Simulation summary

Crystal, Symmetry, System, Method, Remark, Result
MoPBr, -, 2D sheet, PW91, doubtful, ionization potential 3.53 eV
2H-tungsten ditelluride, "P63/mmc, No. 194", "2D sheet, 2-layer stack", rev-vdW-DF2, -, EA 3.85 eV
triclinic GaVC2, "P1, No. 1", "Ge_Ga center (site 5 of 5), 1 out of 10", r2SCAN meta-GGA, doubtful: it includes the strain energy of another functional's geometry, substitution energy -0.22 eV
rhombohedral ordered InTe0.5Se0.5, "R3m, No. 160", -, PBE+D3(BJ), -, theoretical ε(lowest unoccupied) − ε(highest occupied) 0.090 eV; theoretical width of the largest electronic gap close to EF 0.281 eV
sylvanite AuAgTe4, -, "neutral v_Ag center, 24-atom cell, chemical potentials of the pure elements", SevenNet-l3i5 (machine-learned potential), -, energy of formation 0.30 eV
tetragonal Li2SrGeS4, "I-42m, No. 121", "Sb_Ge center, (001)-oriented, in-plane biaxial strain of +0.8%, 1 of 4 sites doped", DFT-LDA, -, substitution energy 1.97 eV
cubic ordered CdTe0.75Se0.25, "P-43m, No. 215", -, r2SCAN meta-GGA, -, theoretical width of the largest electronic gap close to EF 1.090 eV; theoretical ε(lowest unoccupied) − ε(highest occupied) 1.090 eV
B2 cobalt aluminide, "Pm-3m, No. 221", -, WC, -, V/N 11.4 Å^3/atom
(11-20) rhombohedral CoNiSi4 surface, "R-3m, No. 166", 7.5 Å thin film, r2SCAN+rVV10, -, theoretical energy band gap 0.00 eV
TaNbO5, Pmm2, "neutral O interstitial, 28-atom cell, from the pure elements", SevenNet-l3i5 (machine-learned potential), -, energy of formation 3.38 eV
TiSnSe4, C2/m, "sheet, 1 layer", PBE+D3(BJ), -, E_form -0.58 eV/atom
(010) orthorhombic YSc5N6 surface, "Cmmm, No. 65", 6.8 Å thin film, r2SCAN meta-GGA, -, theoretical Eg^dir 0.632 eV